Computed values

Task: estimate the an optimally tuned hybrid (PBE-based) result for defect chalcopyrite mercury thiogallate (I-4, #82).
Answer: tuned short-range Hartree–Fock exchange fraction 26.1 % and spread of the Wannier function used for tuning 2.36 Å²

Task: estimate the r2SCAN+rVV10 result for hexagonal sodium tin bromide (NaSnBr₃) (P6₃, #173) (remark: without LO-TO splitting).
Answer: highest optical phonon frequency at Γ 204 cm⁻¹

Task: estimate the time-dependent LDA result for cubic Cl6 Cs2 Si1 (Fm-3m, #225).
Answer: position of the main maximum of −Im(1/ε) in TD-DFT 22.7 eV

Task: estimate the HSE06 result for tetragonal Al1 N4 Sb1 Zn2 (I-4, #82).
Answer: computed minimum direct band gap 2.39 eV

Q: What does a learned potential, which relaxed it where DFT didn't give for LaCo2H6 (P6/mmm)?
A: The average atomic volume at the MLIP-relaxed geometry is 8.26 Å³ per atom, the formation energy after relaxation with a machine-learned potential only is -0.335 eV/atom and the ΔE_hull from MLFF-only structural relaxation is 26 meV atom⁻¹.

Q: What does r2SCAN give for trigonal Ac1 Cs2 La1 O4 (P-3m1, #164)?
A: The high-frequency dielectric constant ε∞ (r2SCAN) is 3.78.

Q: What does r2SCAN+rVV10 give for orthorhombic C1 N1 Rb1 (Pmmn, #59)?
A: The E_form is -0.37 eV/atom.
In the lab, C1 N1 Rb1 (Fm-3m) shows a formation enthalpy of -117 kJ/mol (298.15 K).

Task: estimate the r2SCAN result for tetragonal Ga2 N4 Si1 Zn1 (I-42m, #121).
Answer: mass per unit volume 5.56 g cm⁻³ and E_coh per atom 4.67 eV/atom

Q: What does r2SCAN give for CaRh2Si2 (I4/mmm)?
A: The maximum zone-center phonon frequency without the nonanalytic correction is 413 cm⁻¹, the wavenumber of the softest optical phonon is 172 cm⁻¹ and the phonon ω_rms is 260 cm⁻¹.

Task: estimate the r2SCAN result for LiScS2 (P-3m1).
Answer: electronic contribution to the dielectric constant 6.27, min. optical phonon freq. (Γ point) 145 cm⁻¹, top of the phonon spectrum at Γ with the LO–TO correction applied 434 cm⁻¹, lowest IR-active phonon frequency 145 cm⁻¹ and zero-frequency birefringence 1.00

Q: What does r2SCAN give for Cu3Se8 (R-3)?
A: The E_form is -0.04 eV/atom.

Q: What does r2SCAN+rVV10 give for trigonal Br6 Na2 Zr1 (P-31m, #162)?
A: The E_form is -1.66 eV/atom.

Task: estimate the PBEsol result for orthorhombic H4 Pt1 Sr1 (Immm, #71).
Answer: mass per unit volume 6.71 g cm⁻³

Task: estimate the r2SCAN result for WOCl3 (Imm2) (no spin).
Answer: computed minimum direct band gap 0.87 eV

Task: estimate the PBEsol, Reuss's bound at 300 K result for tetragonal Br2 Cs1 Li1 (P4/nmm, #129).
Answer: Reuss lower bound on the bulk modulus at T = 300 K from GGA-PBEsol 12.7 GPa

Q: What does r2SCAN+rVV10 give for rhombohedral thallium bismuth telluride (TlBiTe₂) (R-3m, #166)?
A: The average volume per atom is 34.8 Å³ per atom.

Q: What does r2SCAN give for iridarsenite (iridium diarsenide) (P2₁/c, #14)?
A: The computed minimum direct band gap is 1.19 eV.

Q: What does r2SCAN+rVV10 give for tetragonal Cd1 Cl2 F2 Rb2 (I4/mmm, #139) (remark: without LO-TO splitting)?
A: The highest optical phonon frequency at Γ is 337 cm⁻¹.

Q: What does r2SCAN give for NbO(PO4) (C2/m)?
A: The energy release (−ΔE) for reaction with water ice is 0.00 eV per molecule.

Q: What does r2SCAN give for BaNbN2 (P4/nmm)?
A: The E_form is -1.15 eV/atom.

Task: estimate the r2SCAN+rVV10 result for monoclinic Bi1 Hg1 S4 Sb1 (Cm, #8) (remark: without LO-TO splitting).
Answer: highest optical phonon frequency at Γ 347 cm⁻¹

Task: estimate the r2SCAN, for the best-conducting or the mean polarisation result for BaIn2Pb2 (I4/mmm).
Answer: lowest plasmon energy (best-conducting or mean polarization) 10.05 eV

Task: estimate the r2SCAN result for Hf2Cd (I4/mmm).
Answer: line resistivity at 8 nm linewidth and 300 K (square cross-section, r2SCAN) 46.1 micro-ohm cm

Task: estimate the r2SCAN result for tetragonal Mo4 Nb1 Zr1 (P4/mmm, #123).
Answer: E_form -0.08 eV/atom

Q: What does r2SCAN give for cubic Al1 F6 Li1 Rb2 (Fm-3m, #225)?
A: The net magnetization is 0.00 μ_B/atom.

Q: What does HSE06 give for RbInZrBr6 (R3)?
A: The computed electronic band gap is 3.22 eV.

Q: What does r2SCAN give for Ba2BiNbO6 (R-3)?
A: The electron density-of-states effective mass is 1.39 m₀, the electron effective mass in the lightest direction is 0.61 m₀, the electron effective mass in the heaviest direction is 0.64 m₀, the splitting between the lowest and next conduction bands at the conduction band minimum is 0.36 eV, the hole density-of-states effective mass is 0.72 m₀ and the smallest principal effective mass of holes is 0.39 m₀.

Task: estimate the r2SCAN result for RbSbF6 (R-3).
Answer: maximum zone-center phonon frequency without the nonanalytic correction 638 cm⁻¹, frequency of the most intense Raman mode in the 120–400 cm⁻¹ range 282 cm⁻¹, dS/dΩ of the strongest Raman line within 120–400 cm⁻¹ 15.4 10⁻⁹ per cm and steradian, total Raman efficiency S_tot in the 120–400 cm⁻¹ window without LO lines 25.3 10⁻⁹ per cm and steradian and Raman area ratio A_peak/A_total (strongest peak within 120–400 cm⁻¹ over full spectrum) 16 %

Task: estimate the r2SCAN, at 300 K with vibrations result for cubic Re2 Ta1 Ti1 (Fm-3m, #225).
Answer: vibrationally corrected r²SCAN volume at 300 K 15.68 Å³ per atom

Task: estimate the r2SCAN result for tetragonal Ba1 Ni4 P4 Y1 (P4/mmm, #123).
Answer: total solar absorptance of a smooth, flat surface 46 %, plasmonic quality factor −ε1/ε2 at 800 nm 0.74, R(800 nm) 61 %, visible light transmittance of a film 10 nm thick 40 % and difference in %R between polarizations (λ = 800 nm) 11 points

Q: What does r2SCAN give for BaAgCu3S3 (Cmcm)?
A: The average volume per atom is 18.9 Å³ per atom.

Q: What does r2SCAN give for orthorhombic Ca2 Cu1 Pd2 (Immm, #71)?
A: The line resistivity at 8 nm linewidth and 300 K (square cross-section, r2SCAN) is 20.0 micro-ohm cm.